Simulation summary

N$_5$Nb$_3$Zr$_2$ (R$\bar{3}$m), at p = 1.5 GPa
functional: r2SCAN meta-GGA
remark: doubtful
density of states within about 0.2 eV of the Fermi energy: 0.444 states/eV per atom

titanium mononitride, at p = 6 GPa
functional: DFT (PBEsol)
density of states within about 0.2 eV of the Fermi energy: 0.390 states/eV per atom
average Fermi velocity: 7.518 10⁵ m/s
free-carrier plasma energy averaged over all directions: 8.047 eV
orientation-averaged ρλ product: 5.887 10⁻¹⁶ Ω m²
observed: TiN (Fm-3m) at ambient pressure: plasma energy 7 eV

Mn6GaBi (P-6m2)
functional: r2SCAN+rVV10
density of states within about 0.2 eV of the Fermi energy: 0.703 states/eV per atom
spin polarization near the Fermi level: -26.25 %
max. atomic spin moment m$_s$: 3.265 Bohr magnetons

AuSbPBr (P3m1), at 2 GPa
functional: r2SCAN+D4
density of states within about 0.2 eV of the Fermi energy: 0.340 states/eV per atom

AgCu$_2$Pd$_3$Sn$_2$ (Pm), biaxially strained by +0.8% in the (001) plane
functional: WC
density of states within about 0.2 eV of the Fermi energy: 0.370 states/eV per atom
E$_{strain}$: 1.093 meV atom⁻¹
avg. in-plane stress (+ = tension): 1.285 GPa

TiNbCu4 (F-43m), +3% biaxial strain in the (001) plane, other dimensions held
functional: PW91
density of states within about 0.2 eV of the Fermi energy: 1.705 states/eV per atom

Ag$_2$CuMo$_2$ (I4mm)
functional: DFT (PBE)
density of states within about 0.2 eV of the Fermi energy: 0.774 states/eV per atom

Zn3Ge2 (P4/mbm), at 16 GPa
functional: DFT (PBE)
density of states within about 0.2 eV of the Fermi energy: 0.330 states/eV per atom

MoWTiC2 (R3m)
functional: DFT-LDA
density of states within about 0.2 eV of the Fermi energy: 0.690 states/eV per atom

Mn2SbPSe6, sheet
functional: r2SCAN meta-GGA
remark: not the ground state
density of states within about 0.2 eV of the Fermi energy: 0.230 states/eV per atom
spin polarization near the Fermi level: 99.77 %
max. atomic spin moment m$_s$: 3.852 Bohr magnetons

Sn (Fm-3m)
functional: DFT (PBEsol)
density of states within about 0.2 eV of the Fermi energy: 0.528 states/eV per atom
average Fermi velocity: 15.11 10⁵ m/s
energy relative to the diamond cubic phase: 15.13 meV atom⁻¹

N$_4$Nb$_3$V (R$\bar{3}$m), at p = 5 GPa
functional: DFT (PBEsol)
density of states within about 0.2 eV of the Fermi energy: 0.570 states/eV per atom